Calculated properties

[r2SCAN] Rh4SnSb3 (Pm): calculated Eg^SOC = 0.00 eV
[r2SCAN] CrW5V6 (No. 71): calculated Eg^SOC = 0.00 eV
[r2SCAN] Ni4PaLi (No. 216): calculated Eg^SOC = 0.00 eV
[r2SCAN] Zn2Pt2CaBa (No. 164): calculated Eg^SOC = 0.00 eV
[HSE06] AgSb2TeSe3 (No. 166): calculated Eg^SOC = 0.00 eV
[r2SCAN] PtPdRhMo (No. 99): calculated Eg^SOC = 0.00 eV
[HSE06] Na4TlY3O8 (R-3m): calculated Eg^SOC = 2.98 eV
[r2SCAN] Hf3TiP4 (P3m1): calculated Eg^SOC = 0.00 eV
[r2SCAN] Ir7Nd2 (No. 166) (remark: 4f levels left out): calculated Eg^SOC = 0.00 eV
[r2SCAN] NbTaSi2Sb2 (No. 99): calculated Eg^SOC = 0.00 eV
[r2SCAN] Ga2IrRh (No. 123): calculated Eg^SOC = 0.00 eV
[r2SCAN] PaCeS3 (No. 62): calculated Eg^SOC = 0.00 eV
[r2SCAN] CaNpP2 (R-3m): calculated Eg^SOC = 0.00 eV
[r2SCAN] Pt3Pu5 (No. 193): calculated Eg^SOC = 0.00 eV
[HSE06] BiGa (No. 11): calculated Eg^SOC = 0.00 eV
[r2SCAN] Ta6Rh5Pd (Immm): calculated Eg^SOC = 0.00 eV